Simulation summary

compound  theory  valence band offset of the film with respect to the substrate [eV]  conduction band offset of the film with respect to the substrate [eV]
Fm-3m KCl(100)/Fm-3m Mg2Si(110) heterostructure  r2SCAN+rVV10 with HSE06 band edges  -5.22  0.832